First-principles data

Q: What does r2SCAN give for one N atom replacing one O atom in a-InGaZnO₄ cooled at a rate of 3 K ps⁻¹ (O site originally coordinated by three Ga at 1.89, 1.89 and 1.92 Å, Fermi level at the CBM, relative to ½N₂ and ½O₂) (remark: a learned potential made the glass; not checked against measurements, and a related check on crystals missed; one site in one model; includes a lasting rearrangement of the glass)?
A: The formation energy of the defect in the +1 charge state is 4.97 eV.

Task: estimate the optB88-vdW//rev-vdW-DF2 result for HCO(ads) on O-precovered Mo(110) with an O areal density of 6.2 × 10^14 cm⁻² (supercell area of 1.12 nm²) (remark: the same calculation in rev-vdW-DF2 missed its lab check on clean surfaces).
Answer: formation energy relative to CH₄(g), H₂O(g) and H₂(g) 0.67 eV and E_ads − E_ads(clean surface), positive if weaker 0.51 eV

Q: What does RPBE//rev-vdW-DF2 give for the CHCHCHCHC adsorbate on Ru(0001) (remark: the same calculation in rev-vdW-DF2 missed its lab check)?
A: The formation energy ΔEf with respect to gaseous CH₄ and H₂ is 5.55 eV.

Task: estimate the r2SCAN+rVV10//rev-vdW-DF2 result for CH₃O(ads) on Cl-precovered Rh(111) with an Cl areal density of 6.0 × 10^14 cm⁻² (supercell area of 1.01 nm²) (remark: the same calculation in rev-vdW-DF2 missed its lab check on clean surfaces; the slab's lower magnetic state isn't used).
Answer: formation energy relative to CH₄(g), H₂O(g) and H₂(g) 1.26 eV and E_ads − E_ads(clean surface), positive if weaker 0.46 eV